First-principles data

We ran DFT-r2SCAN on a complex of one oxygen vacancy and added NH near the boundary between an amorphous SiO2 film and the underlying amorphous InGaZnO4 (atomistic model 2) (3.2 Å into the amorphous InGaZnO4 from interface 1) (remark: one site in one model; a metastable level in HSE06; the glass itself may hold the carrier; the passivant doesn't stay bonded at the defect; the defect moves or rebonds away from this site; includes a wider rearrangement of the stack; the same calculation in HSE06 missed its lab check) and found that its (+2/+1) charge transition level above the VBM of amorphous InGaZnO4 is 0.06 eV.